DFT results

harmonic transition-state theory on rev-vdW-DF2 predicts that the reaction Al(CH3)2Cl* → Al(CH3)Cl* + CH3* on Al-terminated RuAl(100) precovered with 2.5 Me-amd per nm² (1.61 nm² cell, Me-amd: N,N'-dimethylacetamidinate) (remark: this method missed its lab check on clean surfaces' barriers; the layer rearranges into a higher form than its reference, and a lower one may exist; may be too fast, as any rise to the separated fragments isn't counted) has a log10 of the forward rate constant in s⁻¹ (200 °C) of 3.9, a log10 of the forward rate constant in s⁻¹ (300 °C) of 5.5 and a log10 of the forward rate constant in s⁻¹ (400 °C) of 6.6.
HSE06 gives Fe on B's site in BN (F-43m) (charge -1, spin 2, about D2d symmetry, nucleus: Fe with 4 N at 1.84 Å, part of the defect and with the most spin) (remark: transition-metal guests' couplings missed their lab check; the orbital term is left out, and may be large) an isotropic ⁵⁷Fe hyperfine coupling a of -10.9 MHz and an axial ⁵⁷Fe hyperfine coupling b (A∥ = a + 2b) of 5.65 MHz.
HISS predicts that substitutional Si on the Hf site near the interface of orthorhombic Hf0.5Zr0.5O2(100) on amorphous SiO2 (distance to interface 1 = 0.1 Å, in a-SiO2, O coordination number 6) (remark: one site in one model; a metastable level in HSE06; includes a wider rearrangement of the stack; not converged with the cell's size; the same calculation in HSE06 missed its lab check) has a transition level above valence band of orthorhombic Hf0.5Zr0.5O2 (0/-1) of 6.20 eV and a transition level above valence band of orthorhombic Hf0.5Zr0.5O2 (-1/-2) of 5.53 eV.
rev-vdW-DF2 predicts that the band of the umbrella of CH3 bonded to three Ru (one mode per cell) at the reacting site before the step Me* → CH2* + H* (earlier: Me is adsorbed alone) on pristine Ru(0001) slab (simulation cell of 1.0 nm²) (remark: not checked against measurements) has an infrared intensity (per cell, field normal to the surface) of 19 km/mol.
optB86b-vdW on r2SCAN geometries predicts that indium diffusion by exchange with a vacancy in MoP (P-6m2, hexagonal) (Mo-site substitutional–vacancy pair, vacancy also on the Mo site) (remark: the same calculation in r2SCAN missed its lab check; a structure wasn't relaxed in its final electronic state; a saddle isn't fully relaxed) has an activation energy of diffusion at a fixed vacancy concentration of 3.57 eV.
r2SCAN+rVV10 + transition-state theory with a kT/h prefactor gives Si• with Ge, O and Si back bonds near the interface of HfO2/SiO2 on Si0.5Ge0.5(001) coherently strained to Si (0.7 Å into the Si0.5Ge0.5 from interface 1, the upper (001) face of Si0.5Ge0.5 against SiO2, total charge 0, reaction: among the atoms of Si• + H2S, a step that breaks Ge-Si, Hf-S and S-H and forms Si-H and Si-S) (remark: one path at one site in one model; a more direct path may be much lower; not checked against measurements) a log10 of the zero-point-corrected forward rate per second (at 125 °C) of -9.7, a log10 of the zero-point-corrected forward rate per second (at 400 °C) of -0.2, a log10 of the zero-point-corrected reverse rate per second (at 125 °C) of -9.2 and a log10 of the zero-point-corrected reverse rate per second (at 400 °C) of 0.1.
ωB97M-V/C-PCM//B3LYP-D4 gives HF-induced Si–Si bond scission in the silicon model cluster SiF3–SiH(SiH3)2 in the aqueous phase (3 additional explicit water molecules, 1 M etchant, associative mechanism) (remark: this method missed its lab check; the change with temperature is unreliable; B3LYP-D4 and ωB97M-V disagree, so the saddle may be misplaced; a lower path may exist) a log10 of the Eyring rate per bond in s⁻¹ (80 °C, 1 mol/L of etchant) of -2.6.
rev-vdW-DF2 predicts that an ordered monolayer of the carboxylic acid C12H24O2 (R-COOH → RCOO* + ½ H2, R = undecyl) on pristine (111) facet of Pt (3.75 × 10¹⁴ molecules/cm², 1 per cell) has a number of gauche bonds in the tails of 0 per cell, a mean number of bonds to the surface of 2 per molecule and a mean bond length from the molecule's O to the surface's Pt of 2.12 Å.
RPBE ΔSCF on r2SCAN+rVV10 geometries gives a surface W atom (bonded to H and 10 W, and to C of the adsorbate; level with the adsorbate-free surface's top heavy atom; one of 2 alike) beside the adsorbed product of the step NMe2* → NMe* + CH3* (earlier: NMe2 is adsorbed alone) on pristine tungsten (110) substrate (0.88 nm⁻² coverage) (remark: its lab check passed, but had no case like this; the product may have lower forms) a core-level W 4f7/2 binding energy (from the Fermi level, calibrated to one measured line) of 31.24 eV and a core-level W 4f7/2 binding-energy shift (relative to the substrate's own line) of -0.15 eV.
PBEsol ΔSCF on HSE06 geometries predicts that an O atom (bonded to 2 Si at 1.61 to 1.63 Å with an angle of 150°; 2.5 Å from the defect's centre; 0.2 Å into the amorphous SiO2 from the interface) at interstitial H (charge +1; 1.3 Å into the Si from the interface) in a stack of SiO2 on Si(110) (remark: atoms' shifts narrowly missed their lab check; one small model of the interface) has a core-level O 1s binding-energy shift (relative to the mean line inside the amorphous SiO2 without the defect) of -0.24 eV, an initial-state part of the O 1s shift (relative to the mean line inside the amorphous SiO2 without the defect) of 0.84 eV and a final-state (screening) part of the O 1s shift (relative to the mean line inside the amorphous SiO2 without the defect) of -1.08 eV.
r2SCAN gives interstitial H in amorphous Sn-Zn oxide (Sn:Zn = 1:2) (mean over samples) (remark: a learned potential made the glass; the activation energy is too high, to judge by measurements on In-Ga-Zn oxides) a long-range migration barrier from the deepest site (charge +1) of 1.16 eV.
r2SCAN+rVV10 gives the band of the O-H stretch of weakly hydrogen-bonded OH bonded to Si (one mode per cell) at the reacting site before the step O-Ru(EtCp)* + N2H4 → O-Ru(NHNH2)* + EtCpH (earlier: Ru(EtCp)(dmpd) binds at O-H and loses dmpd as Hdmpd; dmpd = 2,4-dimethylpentadienyl) on α-cristobalite SiO2(101) surface with 4.9 single silanol groups per nm² (simulation cell of 1.6 nm²) (remark: such values missed their lab check in r2SCAN+rVV10) a harmonic wavenumber of 3684 cm-1 and a harmonic wavenumber with D in place of H of 2683 cm-1.